Calculated properties

Task: estimate the r²SCAN+U+rVV10 result for monoclinic CrBr2·2H2O in C2/m.
Answer: energy above the convex hull 9 meV per atom and D_calc 3.27 g/cm3